- AuAg6In2 (space group No. 12), neutral vacant indium site, 36-atom cell: SOGGA DOS near EF (about ±0.4 eV) 0.295 states/eV per atom
- Zr2TaMoC4 (space group No. 160), (11-20) surface plane, 6.4 Å film: HISS WF 3.5 eV